{"formula": "orthorhombic C₄H₄Li₂O₆ (lithium tartrate)", "sg": "#20", "xc": "r2SCAN+rVV10", "H–O nearest-neighbor distance [Å]": 0.99, "H–C nearest-neighbor distance [Å]": 1.10, "C–O nearest-neighbor distance [Å]": 1.26, "Li–O nearest-neighbor distance [Å]": 1.90}
{"formula": "tetragonal Cs₂NaRuOF₅", "sg": "#107", "xc": "r²SCAN", "Ru–O nearest-neighbor distance [Å]": 1.77, "Ru–F nearest-neighbor distance [Å]": 2.02, "Na–F nearest-neighbor distance [Å]": 2.36, "Cs–F nearest-neighbor distance [Å]": 3.09}